Calculated properties

monoclinic Sr2O2F2 [C2/m], CB electrons by r2SCAN+SOC -> Seebeck coefficient (1e+18 cm⁻³ doping, 600 K) -726 uV/K, Seebeck coefficient (1e+19 cm⁻³ doping, 600 K) -528 uV/K, Seebeck coefficient (1e+20 cm⁻³ doping, 600 K) -332 uV/K, Seebeck coefficient (1e+21 cm⁻³ doping, 600 K) -150 uV/K
monoclinic SnN2S2 [C2/m], hole carriers by HSE06+SOC -> Seebeck coefficient (1e+18 cm⁻³ doping, 600 K) 755 uV/K, Seebeck coefficient (1e+19 cm⁻³ doping, 600 K) 556 uV/K, Seebeck coefficient (1e+20 cm⁻³ doping, 600 K) 358 uV/K, Seebeck coefficient (1e+21 cm⁻³ doping, 600 K) 162 uV/K
cubic NiAs2, hole carriers by HSE06+SOC -> Seebeck coefficient (1e+18 cm⁻³ doping, 600 K) 49 uV/K, Seebeck coefficient (1e+19 cm⁻³ doping, 600 K) 49 uV/K, Seebeck coefficient (1e+20 cm⁻³ doping, 600 K) 51 uV/K, Seebeck coefficient (1e+21 cm⁻³ doping, 600 K) 51 uV/K
AgBS2 [I-42d], electrons by HSE06+SOC -> Seebeck coefficient (1e+18 cm⁻³ doping, 600 K) -455 uV/K, Seebeck coefficient (1e+19 cm⁻³ doping, 600 K) -261 uV/K, Seebeck coefficient (1e+20 cm⁻³ doping, 600 K) -99 uV/K
orthorhombic strontium zinc oxide (SrZnO2) [Pnma], CB electrons by r2SCAN+SOC -> Seebeck coefficient (1e+18 cm⁻³ doping, 600 K) -447 uV/K, Seebeck coefficient (1e+19 cm⁻³ doping, 600 K) -253 uV/K, Seebeck coefficient (1e+20 cm⁻³ doping, 600 K) -94 uV/K
trigonal copper magnesium sulfide (Cu2MgS2) [P-3m1], hole carriers by r2SCAN+SOC -> Seebeck coefficient (1e+18 cm⁻³ doping, 600 K) 680 uV/K, Seebeck coefficient (1e+19 cm⁻³ doping, 600 K) 482 uV/K, Seebeck coefficient (1e+20 cm⁻³ doping, 600 K) 286 uV/K, Seebeck coefficient (1e+21 cm⁻³ doping, 600 K) 127 uV/K
stannite CdAg2GeSe4, hole carriers by HSE06+SOC -> Seebeck coefficient (1e+18 cm⁻³ doping, 600 K) 615 uV/K, Seebeck coefficient (1e+19 cm⁻³ doping, 600 K) 420 uV/K, Seebeck coefficient (1e+20 cm⁻³ doping, 600 K) 245 uV/K, Seebeck coefficient (1e+21 cm⁻³ doping, 600 K) 120 uV/K
Cu2Ga2TeSe3 [C2], holes by r2SCAN+SOC (remark: The undoped crystal's own electrons and holes change the coefficient by 10 μV/K or more up to 10¹⁸ per cm³ at 600 K and up to 10¹⁹ at 900 K, and the second set's often at heavier doping and lower temperature too. Those values, of which some even have their sign reversed, hang on the gap, and on giving electrons and holes the same relaxation time. r2SCAN usually makes a gap too narrow. HSE06 gives these bands a gap of 1.22 eV) -> Seebeck coefficient (1e+18 cm⁻³ doping, 600 K) 557 uV/K, Seebeck coefficient (1e+19 cm⁻³ doping, 600 K) 412 uV/K, Seebeck coefficient (1e+20 cm⁻³ doping, 600 K) 234 uV/K, Seebeck coefficient (1e+21 cm⁻³ doping, 600 K) 110 uV/K
orthorhombic MoBi2O6, hole carriers by HSE06+SOC -> Seebeck coefficient (1e+18 cm⁻³ doping, 600 K) 755 uV/K, Seebeck coefficient (1e+19 cm⁻³ doping, 600 K) 557 uV/K, Seebeck coefficient (1e+20 cm⁻³ doping, 600 K) 359 uV/K, Seebeck coefficient (1e+21 cm⁻³ doping, 600 K) 169 uV/K
monoclinic bismuth selenide (Bi2Se3) [P21/m], hole carriers by r2SCAN+SOC (remark: The undoped crystal's own electrons and holes change the coefficient by 10 μV/K or more up to 10¹⁹ per cm³ at 600 K and up to 10²⁰ at 900 K, and the second set's often at heavier doping and lower temperature too. Those values, of which some even have their sign reversed, hang on the gap, and on giving electrons and holes the same relaxation time. r2SCAN usually makes a gap too narrow. HSE06 gives these bands a gap of 0.62 eV) -> Seebeck coefficient (1e+18 cm⁻³ doping, 600 K) 77 uV/K, Seebeck coefficient (1e+19 cm⁻³ doping, 600 K) 466 uV/K, Seebeck coefficient (1e+20 cm⁻³ doping, 600 K) 289 uV/K, Seebeck coefficient (1e+21 cm⁻³ doping, 600 K) 106 uV/K
cubic AlK3F6, hole carriers by r2SCAN+SOC (remark: The holes are so heavy that they may hop rather than move in bands, which the calculation assumes) -> Seebeck coefficient (1e+18 cm⁻³ doping, 600 K) 894 uV/K, Seebeck coefficient (1e+19 cm⁻³ doping, 600 K) 696 uV/K, Seebeck coefficient (1e+20 cm⁻³ doping, 600 K) 497 uV/K, Seebeck coefficient (1e+21 cm⁻³ doping, 600 K) 298 uV/K
rhombohedral lanthanum cobalt aluminum oxide (La2CoAlO6) [R-3], CB electrons by HSE06+SOC -> Seebeck coefficient (1e+18 cm⁻³ doping, 600 K) -702 uV/K, Seebeck coefficient (1e+19 cm⁻³ doping, 600 K) -504 uV/K, Seebeck coefficient (1e+20 cm⁻³ doping, 600 K) -308 uV/K, Seebeck coefficient (1e+21 cm⁻³ doping, 600 K) -131 uV/K
SrSnO3 [R-3c], holes by r2SCAN+SOC -> Seebeck coefficient (1e+18 cm⁻³ doping, 600 K) 778 uV/K, Seebeck coefficient (1e+19 cm⁻³ doping, 600 K) 580 uV/K, Seebeck coefficient (1e+20 cm⁻³ doping, 600 K) 383 uV/K, Seebeck coefficient (1e+21 cm⁻³ doping, 600 K) 194 uV/K
tetragonal scandium molybdenum oxide (Sc2MoO6) [P42/mnm], CB electrons by r2SCAN+SOC -> Seebeck coefficient (1e+18 cm⁻³ doping, 600 K) -766 uV/K, Seebeck coefficient (1e+19 cm⁻³ doping, 600 K) -567 uV/K, Seebeck coefficient (1e+20 cm⁻³ doping, 600 K) -370 uV/K, Seebeck coefficient (1e+21 cm⁻³ doping, 600 K) -182 uV/K
trigonal cesium palladium carbide (Cs2PdC2) [P-3m1], hole carriers by HSE06+SOC -> Seebeck coefficient (1e+18 cm⁻³ doping, 600 K) 754 uV/K, Seebeck coefficient (1e+19 cm⁻³ doping, 600 K) 555 uV/K, Seebeck coefficient (1e+20 cm⁻³ doping, 600 K) 357 uV/K, Seebeck coefficient (1e+21 cm⁻³ doping, 600 K) 163 uV/K
orthorhombic ZnSe2O5 [Pbcn], CB electrons by r2SCAN+SOC -> Seebeck coefficient (1e+18 cm⁻³ doping, 600 K) -647 uV/K, Seebeck coefficient (1e+19 cm⁻³ doping, 600 K) -449 uV/K, Seebeck coefficient (1e+20 cm⁻³ doping, 600 K) -255 uV/K, Seebeck coefficient (1e+21 cm⁻³ doping, 600 K) -91 uV/K